{"compound": "iron(III) oxide", "space_group": "C2/c", "experiment": "Fe2O3 (hematite, R-3c): formation enthalpy = -196.5 kcal/mol (298 K)", "method": "r2SCAN+U", "formation energy per atom [eV/atom]": -1.6}
{"compound": "Mn2FeCrO6", "space_group": "Ibca", "method": "r2SCAN+U", "formation energy per atom [eV/atom]": -2.0}
{"compound": "Mo1 P3 S2", "space_group": "P2/m", "method": "r2SCAN+rVV10", "formation energy per atom [eV/atom]": -0.4}
{"compound": "Mo1 N1 Ta1", "space_group": "P4/nmm", "method": "r2SCAN", "formation energy per atom [eV/atom]": -0.9}
{"compound": "galena (lead(II) sulfide)", "experiment": "formation enthalpy = -24 kcal/mol, or -0.52 eV/atom (galena, 298 K)", "method": "r2SCAN", "formation energy per atom [eV/atom]": -0.7}
{"compound": "P2NH3F2", "space_group": "Cc", "method": "r2SCAN+D3", "formation energy per atom [eV/atom]": -0.9}
{"compound": "Br7 Ge4 H9", "space_group": "P1", "method": "r2SCAN+D4", "formation energy per atom [eV/atom]": -0.3}
{"compound": "Ag1 I1 O2 Sr2", "space_group": "R-3m", "method": "r2SCAN+rVV10", "formation energy per atom [eV/atom]": -2.1}
{"compound": "VPdIn", "space_group": "P63/mmc", "method": "PBE", "formation energy per atom [eV/atom]": -0.1}
{"compound": "F6 Fe1 Hg1", "space_group": "P-1", "method": "r2SCAN+U+rVV10", "formation energy per atom [eV/atom]": -1.9}
{"compound": "double perovskite La2CoRuO6", "method": "r2SCAN+U", "formation energy per atom [eV/atom]": -2.6}
{"compound": "LaInSe2", "space_group": "Fm-3m", "method": "HSEsol", "formation energy per atom [eV/atom]": -1.4}
{"compound": "Mn2 O7 Tl2", "space_group": "Fd-3m", "method": "r2SCAN+U", "formation energy per atom [eV/atom]": -1.4}
{"compound": "Mg1 Ni1 O3", "space_group": "R-3", "method": "r2SCAN+U", "formation energy per atom [eV/atom]": -1.7}
{"compound": "SbAsS2F2", "space_group": "Pmc21", "method": "r2SCAN+D4", "formation energy per atom [eV/atom]": -1.1}
{"compound": "osmium", "space_group": "P63/mmc", "method": "PBE", "formation energy per atom [eV/atom]": 0.0}